DFT results

According to r²SCAN, a Si dangling bond (backed by two Si and one O) with added F near the interface of HfO2/nitrided SiO2 on Si(001) (top interface SiO2/Si(001), no. 1, 0.4 Å on the Si side) (remark: one site in one model; shallow levels aren't counted; a lower structure may be missing) has a stable charge across the gap of Si of 0.00 e.
At the PBEsol ΔSCF on r2SCAN+rVV10 geometries level, an N atom (in N2; bonded to N, and to Cu of the surface) of reacted N2O (split into N2 (on Cu) and O (on Cu)) on bare Cu(111) slab (adsorption density 1.14 nm⁻²) (remark: other products may be lower) shows a core-level N 1s binding energy (from the Fermi level, calibrated to one measured line) of 400.60 eV.
At the ωB97M-V//ωB97X-D3(BJ) level, gaseous SiF3(dmp) (name: (3-dimethylaminopropyl)trifluorosilane) (remark: not checked against measurements) shows a vertical ionization energy of 9.90 eV and an adiabatic ionization energy (the cation is rearranged) of 7.91 eV.
According to RPBE on rescaled r2SCAN geometries, an unsupported (100) film with a thickness of 0.39 nm, made of iridium (Ir) (space group No. 225) (number of atomic layers N = 2) (remark: this method missed its lab check on elements' work functions; the relaxation wasn't fully converged) has a work function of 5.54 eV.
At the ωB97X-D3(BJ) level, gaseous AlH2 (name: aluminium dihydride) shows a Hirshfeld charge on the Al atom of 0.32 e, a Hirshfeld charge on each H atom of -0.16 e, a Hirshfeld spin population on the Al atom of 0.84 and a Hirshfeld spin population on each H atom of 0.08.
According to HSE, an O vacancy with added H near the interface of amorphous Al2O3 on amorphous InGaZn4O7 (0.7 Å into the amorphous Al2O3 from interface 1) (remark: one site in one model; the passivant doesn't stay bonded at the defect; its depth differs with its charge) has a net spin moment (charge state +3) of 0.00 μB, a length of the H atom's shortest bond, to O (charge state +3) of 0.977 Å and an intrinsic atomic orbital (IAO) charge of the H atom (charge state +3) of 0.41 e.
According to ωB97X-D3(BJ), the gas-phase reaction MoCl5 + cyclo[NHSiH2NHSiH2] → Mo(NHSiH2NHSiH2Cl)Cl4 (second reactant: a molecular model of a silazane ring of two Si; surface modeled: silicon nitride) (remark: a structure keeps a stray imaginary mode) has a Si-N distance (reacting bond in the second reactant) of 1.73 Å, a Si-N Mayer bond order (reacting bond in the second reactant) of 1.05 and a Hirshfeld charge on the Si at the reaction site in the second reactant of 0.42 e.
According to dielectric-dependent range-separated hybrid r2SCAN, F_S defect in a free-standing 1T-PtS2 monolayer has a most stable charge with Fermi level in mid gap of 0.00 e, a highest stable charge of 1 e and a lowest stable charge of -1 e.
According to transition-state theory with Eckart tunneling on ωB97M-V//ωB97X-D3(BJ), the vapor-phase conversion of WCl6 to W(N(CH3)2)Cl5 by protonolysis with HN(CH3)2 (byproduct HCl) (remark: this method missed its lab check on rates) has a log10 of the rate constant in cm³ molecule⁻¹ s⁻¹ (100 °C, high-pressure limit) of -24.5, a log10 of the rate constant in cm³ molecule⁻¹ s⁻¹ (200 °C, high-pressure limit) of -22.4, a log10 of the rate constant in cm³ molecule⁻¹ s⁻¹ (300 °C, high-pressure limit) of -21.0 and a log10 of the rate constant in cm³ molecule⁻¹ s⁻¹ (400 °C, high-pressure limit) of -20.0.
At the HSE06 (partly with r2SCAN force constants) + T-matrix and Boltzmann transport level, Mg_Ga in indium gallium zinc oxide (ZnInGaO4) (space group No. 160) (ordered structure, charge state -1, phonon-carrier scattering neglected, directionally averaged) (remark: the same calculation in r2SCAN missed its lab check on dopants that give free carriers; the defect's scattering is probably a little low; the real, disordered material conducts heat much less well) shows a lattice thermal conductivity at 300 K (1e17 defects/cm³) of 25.4 W/(m K), a lattice thermal conductivity at 300 K (1e18 defects/cm³) of 25.4 W/(m K), a lattice thermal conductivity at 300 K (1e19 defects/cm³) of 25.3 W/(m K), a lattice thermal conductivity at 300 K (1e20 defects/cm³) of 24.4 W/(m K) and a lattice thermal conductivity at 300 K (1e21 defects/cm³) of 19.5 W/(m K).
At the r2SCAN+rVV10 level, a polar o-phase (Pca21) HfO2 (101) film with 8 layers of metal ions and vacuum on both sides (polar along c, each face carrying 3 × 2 F in place of 3 O per 36 Å²) (remark: not checked against measurements) shows an energy of the crystal that it was cut from relative to the bulk monoclinic (P21/c) phase of 44.8 meV per cation.
According to DD-RSH-CAM, Ba_In in bixbyite indium oxide (Wyckoff 8a site, 6-fold coordinated by O, mean neighbour distance 2.18 Å) (remark: a lower state may be missing; a charge may not be stable; the host's gap may be too wide; this method missed its lab check) has a transition level above valence band (+1/0) of 1.63 eV, a transition level below conduction band (+1/0) of 2.05 eV, a transition level above valence band (0/-1) of 1.75 eV and a transition level below conduction band (0/-1) of 1.92 eV.
At the ωB97M-V//ωB97X-D3(BJ) level, the gas-phase dissociative electron attachment e⁻ + Mo(O)EtCl → MoEtCl⁻ (rearranged) + O (remark: not checked against measurements; a ground state's spin is unsure) shows a thermochemical threshold energy at 0 K of 5.19 eV.
At the r2SCAN+rVV10 level, the reaction Ru(PhEt)(Et-chd·H)* + H2 → RuH(PhEt)(Et-chd·H)* + H* (with that H on an atom that held the fragment) on methylated amorphous SiO2 (a model of SiOCH), with 2.8 Si-CH3 and 1.4 OH per nm², carrying the product of O-H* + Ru(PhEt)(Et-chd) → O-Ru(PhEt)(Et-chd·H)* (supercell area of 1.45 nm²) (remark: not checked against measurements; a lower path may exist; one patch of a glass that a learned potential made; the slab may have a lower form) shows an activation barrier (from the adsorbed state) of 1.16 eV and a transition-state energy (relative to the separated reactants) of 1.11 eV.
According to HSE, C_i in beta-silicon nitride (minimum-energy configuration at every charge state) (remark: not checked against measurements) has a relaxation volume (charge 0) of 5.1 Å³.
At the optB88-vdW//r2SCAN+rVV10 level, the reaction Ru(dmbd)(CO)3 → Ru(dmbd)(CO)2* + CO* (Ru(dmbd)(CO)3 = tricarbonyl(2,3-dimethylbutadiene)ruthenium) at a full inhibitor layer of acetic acid (bound by AcOH → C2H3O2* + ½ H2; 7.6 per nm²) on Ru(0001) (clean surface) (supercell area of 1.57 nm²) (remark: not checked against measurements; a surface atom is drawn up, over an unknown barrier; other bonds change too; the inhibitors move aside, over an unknown barrier; the top may be a constrained point on the way into the layer) shows a transition-state energy (relative to the separated reactants) of 4.57 eV.
According to HSE06 (partly with r2SCAN force constants) + T-matrix, Te on Si's site in diamond cubic Si (space group Fd-3m) (charge +1, 1 unpaired electron) (remark: not checked against measurements; leaves out scattering by the defect's spin or reorientation; from a small supercell, whose images affect the defect strongly) has a resonant phonon-scattering frequency of 2.4 THz.
At the LAK on r2SCAN geometries level, a Zn atom (neighbours O at 1.95, 1.98 and 2.04 Å; H at 1.69 Å; nearest metal Zn at 2.74 Å; 1.69 Å from the defect) at interstitial H (charge 0; as H on metal; nearest metals Zn at 1.7 Å, Zn at 1.7 Å, Ga at 2.9 Å, Zn at 3.0 Å and Zn at 3.1 Å) in Ga-Zn-O in the amorphous phase (Ga:Zn at. ratio 1:5) (remark: a learned potential made the glass; the structure isn't a minimum in HSE06; the isotropic part lacks core polarization; this form is never the stable one in HSE06) shows an isotropic ⁶⁷Zn hyperfine coupling of 5.7 MHz, a principal ⁶⁷Zn hyperfine value (smallest in size) of 0.5 MHz, a principal ⁶⁷Zn hyperfine value (middle in size) of -2.4 MHz and a principal ⁶⁷Zn hyperfine value (largest in size) of 19.0 MHz.
According to HISS, the N_O defect in a-In-Ga-Zn-O with a cation ratio of In:Ga:Zn = 2:1:3 (O site originally coordinated by Zn (1.89 Å) and two In (2.05, 2.12 Å), EF at the CBM, referenced to ½N2 and ½O2) (remark: a learned potential made the glass; not checked against measurements, and a related check on crystals missed; a single hole may be bound too weakly; one site in one model) has a formation energy (charge 0) of 4.67 eV.
At the transition-state theory on optB88-vdW//r2SCAN+rVV10 level, the reaction [C5H7O2]* + Mo(NtBu)2(NMe2)2 → NMe2* + [C5H7O2]Mo(NtBu)2(NMe2)* (Mo(NtBu)2(NMe2)2 = bis(tert-butylimido)bis(dimethylamido)molybdenum) at a full inhibitor layer of acetylacetone (enol) (bound by Hacac → C5H7O2* + ½ H2; 3.3 per nm²), less one molecule per cell, on Mo(110) (clean surface) (surface cell area 1.54 nm², p = 10 Pa) (remark: not checked against measurements; from a constrained structure, not a true saddle; the product can fall back, so it assumes a further step that takes 1 s; with estimated vibrations) shows a log10 of the net rate per site in s⁻¹, ignoring competing reactions (150 °C) of -21.5, a log10 of the net rate per site in s⁻¹, ignoring competing reactions (250 °C) of -21.1 and a log10 of the net rate per site in s⁻¹, ignoring competing reactions (350 °C) of -20.9.
According to r2SCAN-D4//ωB97X-D3(BJ), dissociative ionization of gaseous BeCl by electron impact to form Be⁺ + Cl + 2 e⁻ (remark: not checked against measurements) has a thermochemical threshold energy at 0 K of 13.13 eV.
According to r²SCAN, an In atom (bonded to 5 O at 2.02 to 2.21 Å) in amorphous 3:1:2 indium-gallium-zinc oxide (no defects, quench #5) (remark: such values missed their lab check, which had only other elements; a learned potential made the glass) has a quadrupole coupling C_Q of ¹¹⁵In of 145 MHz and a field-gradient asymmetry η of 0.59.
At the r2SCAN with spin–orbit coupling + Boltzmann transport with a constant mean free path level, La5Pb3As (space group No. 193) (after r2SCAN structural relaxation) (remark: not checked against measurements; its Fermi surface is small, so slight doping could change this greatly) shows a transverse orbital magnetoresistance Δρ/ρ (averaged over three axes, with field times mean free path at 100 T nm) of 6.6 %, a transverse orbital magnetoresistance Δρ/ρ (averaged over three axes, with field times mean free path at 1000 T nm) of 200 %, a longitudinal orbital magnetoresistance Δρ/ρ (averaged over three axes, with field times mean free path at 100 T nm) of 1.4 % and a longitudinal orbital magnetoresistance Δρ/ρ (averaged over three axes, with field times mean free path at 1000 T nm) of 16 %.
According to CCSD(T)//ωB97X-D3(BJ), the gas-phase dissociative electron attachment e⁻ + SiEt → Si⁻ + C2H5 (remark: not checked against measurements) has a thermochemical threshold energy at 0 K of 1.37 eV.
At the r²SCAN level, an O atom (neighbours Ga at 1.84 Å (which has 3 O), Ga at 1.89 Å (4 O), In at 2.14 Å (2 O); 3.08 Å from the defect) at an O vacancy holding one H (charge -1; as H on metal; the missing O was bonded to 1 Ga and 2 Zn; nearest metals Ga at 1.9 Å, Zn at 2.0 Å, Zn at 2.5 Å, Zn at 3.5 Å and Zn at 3.6 Å) in amorphous 1:1:4 indium-gallium-zinc oxide (remark: such values missed their lab check; a learned potential made the glass; metals trap two of the electrons, and in HSE06 such forms are almost never as stable as charge +1; includes a lasting rearrangement of the glass) shows a quadrupole coupling C_Q of ¹⁷O of 4.27 MHz and a field-gradient asymmetry η of 0.70.
At the r2SCAN ΔSCF on r2SCAN+rVV10 geometries level, a surface Zn atom (bonded to 3 O, and to Cl of the adsorbate; 1.3 Å below the adsorbate-free surface's top heavy atom) beside reacted SiMe3Cl (split into C3H9Si (on O) and Cl (on Zn)) on hydroxylated wurtzite ZnO(0001) surface with 5.6 OH per nm² in bridge sites (adsorption density 0.92 nm⁻²) (remark: its lab check passed, but had no case like this; the slab has an unscreened polarization field; other products may be lower) shows a final-state (screening) part of the Zn 2p3/2 shift (relative to the substrate's own line) of 0.09 eV.
At the harmonic transition-state theory on optB88-vdW//rev-vdW-DF2 level, *AlFI2 → *AlI2 + *F on the Al/Ni-terminated NiAl(110) facet (remark: the same calculation in rev-vdW-DF2 missed its lab check on barriers) shows a log10 of the backward rate constant in s⁻¹ (300 °C, per site at unit coverages) of 12.0 and a log10 of the reaction probability per collision from the gas (300 °C) of 0.0.
At the r2SCAN+rVV10 level, a neutral O atom on C's site in H-covered 4H-SiC(000-1) (0.98 nm² cell) (remark: includes a rearrangement of the surface) shows a mean length of the O atom's bonds to the host (in the top atomic layer) of 1.84 Å, a mean length of the O atom's bonds to the host (in the third atomic layer) of 1.84 Å and a mean length of the O atom's bonds to the host (in the fifth atomic layer) of 1.82 Å.
According to transition-state theory on ωB97M(2)//PBE0-D3(BJ), the gas-phase reaction SeBr2 + H2O → SeBr(OH) + HBr (remark: not checked against measurements; the barrier from the reactants' complex may be much higher) has a log10 of the rate per molecule in s⁻¹ under 100 Pa of the co-reactant (200 °C) of -8.3, a log10 of the rate per molecule in s⁻¹ under 100 Pa of the co-reactant (300 °C) of -6.4 and a log10 of the rate per molecule in s⁻¹ under 100 Pa of the co-reactant (400 °C) of -5.1.
At the PBE0-D3(BJ)//ωB97X-D3(BJ) level, the gas-phase DEA reaction B(O)H + e⁻ → BO + H⁻ (remark: not checked against measurements) shows a thermochemical threshold energy at 0 K of 4.04 eV.
According to PBE0-D3(BJ)/SMD//B3LYP-D4, the aqueous cleavage of the Ge-O bond of Ge(OH)3-OSi(OH)3 (a cluster model of SiGe's oxide) by HF with H3O⁺ (3 further explicit waters, etchant at 1 mol/L, its parts already together, associative path) (remark: this method missed its lab check) has a Gibbs energy of the reactant complex relative to the separated reactants (25 °C) of 17.9 kJ/mol, a Gibbs energy of the first transition state relative to the separated reactants (Ge-F forms and H transfer, 25 °C) of 32.0 kJ/mol, a Gibbs energy of the first intermediate relative to the separated reactants (adduct, 25 °C) of 20.8 kJ/mol, a Gibbs energy of the second transition state relative to the separated reactants (H transfer, 25 °C) of 23.4 kJ/mol, a Gibbs energy of the second intermediate relative to the separated reactants (adduct, 25 °C) of 20.3 kJ/mol and a Gibbs energy of the third transition state relative to the separated reactants (Ge-O breaks, 25 °C) of 24.6 kJ/mol.
At the transition-state theory on HSE06-D3(BJ)//r2SCAN+rVV10 level, bis(ethylcyclopentadienyl)ruthenium adsorbed on 4H-SiC(0001) with 1 ML of OH (one atop each surface Si) (surface cell area 0.98 nm², p = 10 Pa) (remark: not checked against measurements; on the hexagonally stacked one of this polytype's two terraces) shows a log10 of the equilibrium fractional coverage by the intact molecule, ignoring reactions (250 °C) of -6.4.